Calculated properties

compound; space group; system; functional; result; measured
Ni1 Pt3 Si4; Pm; +3% biaxial strain in the (001) plane; WC; density of states within about 0.2 eV of the Fermi level 0.254 states/eV per atom; -
NaCl-type LiBr; -; -; MACE-MPA-0 (machine-learned potential); bulk modulus 26 GPa; bulk modulus = 24.27 GPa (NaCl structure, Murnaghan fit to 45 kbar, piston displacement compression)